In experiments on BaTiS3 (hexagonal, P63cm), the band gap is 0.3 eV (approximate value). With HSE, we obtain for BaTiS3 (Cmc21) a calculated band gap of 0.71 eV.
Calculations on KSnC3Sb (#164) with r2SCAN+rVV10 yield a calculated band gap of 0.00 eV.